Computed values

In experiments on the (110) surface of GaP (F-43m), the electron affinity is 3.45 eV (single crystal, (110) face, cleaved surface, approximate preliminary value, photoemission). With PBEsol+D3(BJ), we obtain for the 3C-gallium monophosphide(1 1 0) surface (7.8 Å thick film) an electron affinity of 4.1 eV. Measurements on ZnSe (F-43m) find an electron affinity of 4.09 eV (300 K). With GGA-PBEsol, we obtain for the hexagonal zinc monoselenide(10-10) surface (6.9 Å thick film) an electron affinity of 3.8 eV. With LDA, we obtain for the (100) surface of Si2CGe [Pmn21] (6.8 Å film) an electron affinity of 4.6 eV. Calculations on a sheet of Bi4Sb4Se3STe8 with GGA-PBEsol (remark: doubtful) yield an electron affinity of 4.2 eV. Calculations on the trimagnesium diphosphide(11-20) surface [P-3m1, no. 164] (6.2 Å thick film) with HSE06@PBE yield an electron affinity of 3.7 eV. With HSE06@PBE, we obtain for the AlBN2(11-20) surface [R3m, no. 160] (8.6 Å thick film) an electron affinity of 2.2 eV. Calculations on the B3PAsSb(11-20) surface [P3m1, no. 156] (3.4 Å thick film) with WC yield an electron affinity of 3.9 eV. Calculations on a (11-20)-cut slab of KO3Br (~12 Å thick, outermost O replaced by S) with PBE0@PBE yield an electron affinity of 2.5 eV.